Simulation summary

Within DFT-HSE06, the (11-20) surface of CsAcSSe [R3m] (8.9 Å film) is found to have an average nearest-neighbour interatomic distance of 3.034 Å, a separation of the film's two opposite outermost atomic planes of 7.415 Å and a minimum nearest-neighbour distance of 2.801 Å.